DFT results

We ran r2SCAN-L on MgZr2Sn [I4/mmm] and found that its formation energy is -0.33 eV/atom.
We ran hybrid DFT (HSE06) on Ag3 Ba1 Si1 [I4mm] and found that its calculated VBM–CBM gap is 0.00 eV.